First-principles data

When orthorhombic Y₄PdTe (yttrium palladium telluride) in Pnma is calculated with r²SCAN, the atomic volume is 27.1 Å³ per atom. We ran r²SCAN+rVV10 on monoclinic MgIn₂Te₂Se₂ in C2 and found that its ΔE_f is -0.74 eV atom⁻¹. When La2YBi3 in I4/mmm is calculated with r²SCAN+rVV10, the solar absorptance α_s (opaque) is 59 %, the fraction of daylight transmitted by a 10-nm-thick film is 34 %, the spectral width of the hyperbolic regime is 0.00 eV and the average interband ε₂ between 800 and 2500 nm is 11. When hexagonal intermetallic Y₃RhIr₂In₃ in P-62m is calculated with r²SCAN (remark: metallic, and in good metals electrons carry most of the heat), the B/G is 3.04, the longitudinal wave speed c_L is 4.16 km s⁻¹, the S-wave velocity V_S is 1.99 km s⁻¹, the mean sound speed is 2.24 km s⁻¹, the θ_Debye is 241 K and the minimum lattice thermal conductivity κ_min is 0.59 W/(m K). When monoclinic KMgInI₄ (potassium magnesium indium iodide) in P2₁/m is calculated with r²SCAN+rVV10, the magnitude of C_Q(Mg) is 1.39 MHz, the Mg NQR frequency ν_NQR (highest line) is 0.400 MHz, the principal EFG component V_zz at the In site is 3.49 ×10²¹ V/m², the asymmetry parameter η of the In EFG tensor is 0.40, the magnitude of C_Q(In) is 65.1 MHz and the In NQR frequency ν_NQR (highest line) is 10.7 MHz. When La3Ir2Cu4 in C2/m is calculated with r²SCAN, the unscreened plasma frequency is 2.70 eV, the RMS Fermi velocity is 3.48 ×10⁵ m/s, the interconnect figure of merit ρλ is 24.7 ×10⁻¹⁶ Ω m², the plasma frequency along the direction where it is lowest is 2.01 eV, the largest intraband plasma frequency is 3.13 eV and the product of bulk resistivity and mean free path (ρ_0λ) along the optimal axis is 18.7 ×10⁻¹⁶ Ω m². We ran r²SCAN on trigonal HgRhPuO₆ (mercury rhodium plutonium oxide) in P-31c and found that its net magnetic moment μ is 0.00 μ_B/atom. When Na3Er2TmTe6 in C2/m is calculated with r²SCAN+rVV10 shifted to the HSE06 gap, the index of refraction at 589 nm for light polarized perpendicular to the ab-plane is 2.70, the RI at 589 nm (along a) is 3.00 and the index of refraction for b-polarized light (589 nm) is 3.00. We ran r²SCAN on orthorhombic Pt₂GaSi (platinum gallium silicide) in Pmmn and found that its spectral width of the hyperbolic regime is 0.24 eV and its average interband ε₂ between 800 and 2500 nm is 14. We ran r²SCAN+U on cubic Sr₄CrNb₃O₁₂ (strontium chromium niobium oxide) in Im-3m and found that its shortest Cr–O bond length is 2.00 Å, its shortest Nb–O bond length is 2.00 Å and its shortest Sr–O bond length is 2.83 Å. We ran r²SCAN on monoclinic intermetallic LaPdAuSn₂ in P2₁/m and found that its density of states at the Fermi energy is 0.37 per eV per atom. When La2PtGa7 in P-4m2 is calculated with r²SCAN, the interband ε_2 at 3 eV is 15 and the interband ε_2 at 5 eV is 8.5. When rhombohedral KBa₃TaO₆ (potassium barium tantalum oxide) in R-3c is calculated with r²SCAN, the m_n* parallel to the (001) plane is 1.8 m_e and the conduction-band effective mass along c is 0.84 m_e. We ran r²SCAN on Ni3RhAs8 in P2/m and found that its bulk modulus K is 129 GPa. When monoclinic Au₃Sn₂Si (gold tin silicide) in C2/c is calculated with r²SCAN, the Re ε_r at 633 nm wavelength is -9.7 and the optical dielectric constant (imaginary part, 633 nm) is 25. When tetragonal intermetallic Pd₂CuAl in P4/mmm is calculated with r²SCAN, the shortest Pd–Al bond length is 2.63 Å and the shortest Pd–Cu bond length is 2.63 Å. We ran r²SCAN+U on Fe3Pu(BO3)4 in C2 and found that its E above hull is 34 meV/atom, its ρ_calc is 5.28 g/cm³ and its E_form (SOC) is -2.438 eV atom⁻¹. When rhombohedral intermetallic Sc₄RuInGa₂ in R-3m is calculated with r²SCAN, the unscreened plasma frequency is 3.08 eV, the RMS Fermi velocity is 4.20 ×10⁵ m/s, the interconnect figure of merit ρλ is 22.6 ×10⁻¹⁶ Ω m², the plasma frequency along the direction where it is lowest is 3.03 eV, the largest intraband plasma frequency is 3.16 eV and the product of bulk resistivity and mean free path (ρ_0λ) along the optimal axis is 21.9 ×10⁻¹⁶ Ω m². When orthorhombic SrLaSi₂ (strontium lanthanum silicide) in Amm2 is calculated with r²SCAN, the elastic constant C11 is 115 GPa, the elastic constant C12 is 31.5 GPa, the elastic constant C13 is 22.7 GPa, the elastic constant C22 is 108 GPa, the elastic constant C23 is 39.3 GPa and the elastic constant C33 is 97.6 GPa. When orthorhombic intermetallic FeNiCu in Imm2 is calculated with r²SCAN, the μ_0M is 1.24 T and the spin polarisation P(E_F) is -41 %. When tetragonal Tl₅AuCl₄ (thallium gold chloride) in I4/m is calculated with r²SCAN+rVV10, the atomic volume is 30.3 Å³ per atom. We ran r²SCAN on orthorhombic intermetallic YAg₄Ga₂ in Cmmm and found that its atomic volume is 18.9 Å³ per atom. When orthorhombic intermetallic Y₆Rh₂In in Immm is calculated with r²SCAN, the interband ε_2 at 3 eV is 10 and the interband ε_2 at 5 eV is 6.0. When monoclinic Au₂ScO₄ (gold scandium oxide) in C2/c is calculated with r²SCAN, the shortest Au–O bond length is 2.01 Å and the shortest Sc–O bond length is 2.20 Å. When Pt5InGe in P4/mmm is calculated with r²SCAN (remark: metallic, and in good metals electrons carry most of the heat), the carrier thermal conductivity at 300 K according to the Wiedemann–Franz law is 45 W/(m K), the B/G is 3.02, the longitudinal wave speed c_L is 4.25 km s⁻¹, the S-wave velocity V_S is 2.04 km s⁻¹, the mean sound speed is 2.29 km s⁻¹, the θ_Debye is 269 K and the minimum lattice thermal conductivity κ_min is 0.72 W/(m K). When monoclinic Y₆SnGe₂S₃ in C2/m is calculated with r²SCAN, the ΔE_f is -1.62 eV atom⁻¹. When cubic BaLaFe₂O₆ (barium lanthanum iron oxide) in Fm-3m is calculated with r²SCAN+U, the ⟨q_Bader⟩(Ba) is 1.56 e, the ⟨q_Bader⟩(La) is 2.20 e, the ⟨q_Bader⟩(Fe) is 1.94 e and the ⟨q_Bader⟩(O) is -1.27 e. When orthorhombic intermetallic IrCu₄Zn₃ in Immm is calculated with r²SCAN, the N(E_F) including spin-orbit coupling is 0.27 per eV per atom and the E_coh with spin-orbit coupling is 3.43 eV atom⁻¹. When orthorhombic CoPS (cobalt phosphosulfide) in Pmn2₁ is calculated with r²SCAN shifted to the HSE06 gap, the RI (long-wavelength limit) is 3.76, the ε_∞ is 14.1, the index of refraction n for 589 nm light is 4.58, the birefringence in the long-wavelength limit is 0.167, the birefringence at 589 nm is 0.618 and the absorption threshold for vertical transitions at α = 1 μm⁻¹ is 1.89 eV. We ran r²SCAN shifted to the HSE06 gap on orthorhombic LiPaO₃ (lithium protactinium oxide) in Pnma and found that its absorption threshold for vertical transitions at α = 1 μm⁻¹ is 4.48 eV, its calculated E_onset − E_g is 0.08 eV, its absorption threshold for vertical transitions at α = 10 μm⁻¹ is 4.58 eV, its direct-transition absorption coefficient α(589 nm) is 0.00 per μm and its limiting efficiency of a 0.5-micrometre-thick solar cell based on the direct absorption spectrum is 0.0 %. When monoclinic K₂Cu₃As₄O₁₂ in C2/m is calculated with r²SCAN, the rigidity modulus is 26.3 GPa, the Young's modulus is 67.0 GPa, the Poisson's ratio ν is 0.27, the ρ_calc is 4.28 g/cm³, the bulk modulus is 39.3 GPa and the universal anisotropic index is 2.6. When monoclinic BaCeMoN₄ (barium cerium molybdenum nitride) in P2₁/m is calculated with r²SCAN, the atomic volume is 18.3 Å³ per atom.